hybrid DFT (HSE06) gives an added F atom (bonded to 2 Al at 1.85 to 2.01 Å with an angle of 152°; 4.9 Å into the amorphous Al2O3 from the interface) at an O vacancy with added 2 F (charge 0; 2.4 Å into the amorphous Al2O3 from the interface) in a stack of amorphous Al2O3 on amorphous InGaZnO4 (remark: one small model of the interface) an intrinsic-atomic-orbital (IAO) charge of F (ground state) of -0.52 e.